Formula, System, Theory, Remark, Result
rutile SnO₂(110) hydroxylated to 4.7 terminal OH and 4.7 bridging OH per nm², "In atom (in C2H6In; bonded to 2 C, and to 2 O of the surface) of the adsorbed product of the step O-H* + InMe3 → O-InMe2* + CH4, θ = 0.78 nm⁻²", r²SCAN ΔSCF on r²SCAN+rVV10 geometries, "its lab check passed, but had no case like this; its calibration, in a metal, may not carry over; the product may have lower forms", "In 3d5/2 core ionization energy (relative to the vacuum level of the surface with no adsorbate, calibrated using one experimental peak) 449.87 eV"
Ru(0001) fully covered with fcc-site H, "In atom (bonded to 3 Cl, and to Ru of the surface) of intact adsorbed InCl3, θ = 0.99 nm⁻²", r²SCAN ΔSCF on r²SCAN+rVV10 geometries, "its lab check passed, but had no case like this; its calibration, in a metal, may not carry over", "In 3d5/2 binding energy (referenced to the Fermi level, calibrated to one measured line) 444.11 eV"
hydroxylated bixbyite In₂O₃(111) substrate with 3.4 × 10¹⁴ bridging OH groups/cm², "surface In atom (bonded to 5 O; 1.5 Å below the adsorbate-free surface's top heavy atom) beside the adsorbed product of the step O-InMe2* + H2O2 → O-InMe(OMe)* + H2O (earlier: InMe3 binds at O-H and loses Me as CH4), θ = 0.56 nm⁻²", HSE06 ΔSCF on r²SCAN+rVV10 geometries, "its lab check passed, but had no case like this; its calibration, in a metal, may not carry over; the product may have lower forms", "In 3d5/2 core ionization energy (relative to the vacuum level of the surface with no adsorbate, calibrated using one experimental peak) 448.81 eV"
pristine InP(110), "surface In atom (bonded to 3 P, and to N of the adsorbate; 0.1 Å below the adsorbate-free surface's top heavy atom) beside the adsorbed product of the step NH3 → NH2* + H* (NH3 dissociates at a bond to H), θ = 0.68 nm⁻²", HSE06 ΔSCF on r²SCAN+rVV10 geometries, "its lab check passed, but had no case like this; its calibration, in a metal, may not carry over; the product may have lower forms", "In 3d5/2 core ionization energy (relative to the vacuum level of the surface with no adsorbate, calibrated using one experimental peak) 448.83 eV"
"InGaZnO₄ (amorphous, 6.9 surface OH per nm²)", "surface In atom (bonded to 5 O; 3.8 Å below the adsorbate-free surface's top heavy atom) beside the adsorbed product of the step O-H* + O-AlCl2* → (O)2AlCl* + HCl (earlier: AlCl3 monomer binds at O-H and loses Cl as HCl), θ = 0.86 nm⁻²", PBEsol ΔSCF on r²SCAN+rVV10 geometries, "its lab check passed, but had no case like this; one small patch, and a learned potential made the glass; the surface is metastable, as it has a lower form; its calibration, in a metal, may not carry over; the product may have lower forms", "In 3d5/2 core ionization energy (relative to the vacuum level of the surface with no adsorbate, calibrated using one experimental peak) 449.01 eV"